DFT results

| Crystal | Symmetry | Case | Theory | Remark | Result |
|---|---|---|---|---|---|
| low quartz (silica) | - | O vacancy, net charge 0 e | r2SCAN | the vacancy's electrons may be shared out unevenly | q_Bader(O) for one atom 3.3 Å from the defect center -1.62 e; q_Bader(Si) for one atom 3.4 Å from the defect center 3.24 e; q_Bader(O) for one atom 3.5 Å from the defect center -1.61 e; q_Bader(Si) for one atom 3.5 Å from the defect center 3.23 e; 4-atom average of the O net atomic charge (Bader) at 3.6 Å from the defect center -1.62 e; q_Bader(Si) for one atom 3.9 Å from the defect center 3.23 e |
| non-crystalline Al2O3 carrying 7.2 OH per nm² of surface | - | surface O atom (bonded to 3 Al, and to Hf of the adsorbate; 1.7 Å below the adsorbate-free surface's top heavy atom) beside intact adsorbed HfBr4, coverage 0.90 × 10¹⁴ cm⁻² | r2SCAN on r2SCAN+rVV10 geometries | one small patch, and a learned potential made the glass; the surface is metastable, as it has a lower form; a bond of the surface opens | ground-state Bader charge of O -1.60 e; QTAIM charge of O in the presence of the core hole, including the hole's charge -0.94 e |
| monoclinic hafnium oxide | P21/c, no. 14 | interstitial Cu, net charge -1 e | r2SCAN | - | 2-atom average of the O net atomic charge (Bader) at 2.8 Å from the defect center -1.30 e; q_Bader(O) for one atom 2.9 Å from the defect center -1.36 e; q_Bader(Hf) for one atom 3.0 Å from the defect center 2.65 e; q_Bader(O) for one atom 3.0 Å from the defect center -1.36 e; q_Bader(O) for one atom 3.2 Å from the defect center -1.30 e; q_Bader(O) for one atom 4.3 Å from the defect center -1.30 e |